Calculated properties

[HSE06-D3(BJ)//r2SCAN+rVV10 with a ωB97M-V cluster correction] Ge(100)-(2×1) surface with one OH and one H per dimer (all OH on the same side of the dimer row), etch step (*Ge)2(*GeH)Ge(OH) + HF(g) + HF(g) → (*Ge)2GeF(OH) + *GeH2 + HF(g) (HF breaking the Ge-Ge dimer bond, with a second HF as the proton's relay), at the Ge (initially O 1.80 Å, Ge 2.44/2.45/2.51 Å) where the 2.51 Å bond breaks, 1.28 nm² cell area (remark: not checked against measurements): coadsorption energy E_coads of both reactant molecules (negative = bound) = -1.53 eV, ΔE_rxn with reactants and products at infinite separation = -0.54 eV, energy change on forming the adsorbed products from the separated reactants = -0.90 eV, desorption energy of the gas-phase product = 0.37 eV
[r2SCAN+rVV10] amorphous Si2N2O terminated with 1.7 NH2, 3.4 OH and 3.4 NH groups per nm², etch step (*O)Si(OH)3 + H2O(g) + H2O(g) → *OH + H2O(g) + Si(OH)4(g) (H2O breaking the last Si-O back bond, with a second H2O as the proton's relay; once the site has reacted with 2 H2O), Si site, reactant r(Si-O) = 1.62, 1.62, 1.63, 1.63 Å, rupture of the 1.62 Å bond, A_cell = 1.18 nm² (remark: not checked against measurements; one patch of a glass that a learned potential made; one site of one small amorphous model; the surface is metastable, as it has a lower form): coadsorption energy E_coads of both reactant molecules (negative = bound) = -1.24 eV
[ωB97M-V//r2SCAN+rVV10] hydroxylated α-cristobalite SiO2(101) with 4.9 single silanols per nm², etch step (*O)2SiF2 + HCl(g) + H2O(g) → (*O)SiClF2 + *OH + H2O(g) (HCl breaking the Si-O back bond, with H2O as the proton's relay; once the site has reacted with 1 HF), surface area of 1.63 nm² per cell (remark: not checked against measurements; a proton is already shared or passed in the adsorbed state): coadsorption energy of the two molecules before reaction (negative = bound) = -0.77 eV
[r2SCAN+rVV10] β-Si3N4(0001) (NH2: 6.0/nm², NH: 6.0/nm²), reaction N-W(NtBu)2(NMe2)* + NH3 + NH3 → N-W(NtBu)2(NH2)* + HNMe2 + NH3 (co-reactant's ligand exchange; following N-H* + W(NtBu)2(NMe2)2 → N-W(NtBu)2(NMe2)* + HNMe2; the grafted W is bonded to one NH of the surface), in-plane supercell area of 1.50 nm² (remark: not checked against measurements): coadsorption energy of the two molecules before reaction (negative when bound) = -0.75 eV, reaction energy with reactants and products at infinite separation = 0.37 eV, E(separated products) − E(separated reactants) at the best site found = 0.25 eV, pre-desorption reaction energy E_rxn (vs. separated reactants) = 0.24 eV, E_des, both gas-phase products = 0.13 eV
[r2SCAN+rVV10] fluorinated bixbyite In2O3(111), with 10.1 F per nm², etch step *InF3 + *O + HF(g) + H2O(g) → *InF3-F + *O-H + H2O(g) (HF splitting its H-F bond over InF3 and O, with H2O as the proton's relay), at a site with one In that starts bonded to O at 2.09, O at 2.17, O at 2.29, F at 2.11, F at 2.16 and F at 2.24 Å, 1.78 nm² cell (remark: not checked against measurements; the surface has many forms, and lower ones may exist): coadsorption energy E_coads of both reactant molecules (negative = bound) = -1.97 eV
[r2SCAN+rVV10] hydroxylated bixbyite Y2O3(111), with 3.1 bridging OH per nm², etch step *Y + *OH + HF(g) + H2O(g) → *Y-F + H2O(g) + H2O(g) (HF turning OH into H2O, with H2O as the proton's relay), surface area of 1.94 nm² per cell (remark: not checked against measurements): coadsorption energy of the two molecules before reaction (negative = bound) = -1.56 eV, ΔE (separated reactants → separated products) = -0.64 eV, energy of the adsorbed product state with respect to the separated reactants = -2.50 eV, combined desorption energy of the two gas-phase products = 1.86 eV